Calculations on the Mo(EtBz)2/CH$_{3}$OH thermal ALD process for Mo on Mo(111) (doses: 10 Pa for 2 s then 100 Pa for 10 s, with 5 s purges, PhEt: ethylbenzene) with a mean-field microkinetic model on r2SCAN+rVV10//rev-vdW-DF2 (worse than guessing on published processes) (remark: this model missed its lab check; the precursor already loosens a ligand as it lands; the model has no sink for the precursor's carbon, so any that stays limits growth; no growth of Mo, with solid C favoured; that may be false, as this functional puts deposition too far uphill; the precursor alone deposits more if its residues can form a compound) yield a net Mo growth per cycle (100 °C) of 0.00 atoms/nm².

Calculations on a vacancy–N defect pair (V$_\text{O}$–N$_\text{O}$) in argutite (GeO$_{2}$) (charge 0, spin 1/2, about C2v symmetry, nucleus: Ge with 1 N at 1.88 Å and 5 O at 1.90 to 1.98 Å, 6.25 Å from the atom with the most spin) with DD-PBE0 on HSE06 geometries (remark: this charge is never the stable one; the isotropic part lacks core polarization) yield an isotropic ⁷³Ge hyperfine coupling a of -61.8 MHz and an axial ⁷³Ge hyperfine coupling b (A∥ = a + 2b) of -1.52 MHz.